First-principles data

Within r²SCAN+rVV10, the 180° DW on (100) in tetragonal BaTiO$_{3}$ (at -3% biaxial strain perpendicular to the polar axis) (remark: this method missed its lab check) is found to have a DW width 2ξ from tanh fit of 2.2 Å. the 180° DW on (110) in tetragonal KNbO$_{3}$ (at -2% biaxial strain perpendicular to the polar axis) was studied in DFT-PBEsol (remark: the same calculation in r2SCAN+rVV10 missed its lab check), where its DW width 2ξ from tanh fit equals 2.9 Å. Within DFT-PBEsol, the (10-10) 180° domain wall in R3c LiNbO$_{3}$ (X wall, -3% biaxial strain perpendicular to the polar axis) is found to have a DW width 2ξ from tanh fit of 1.8 Å.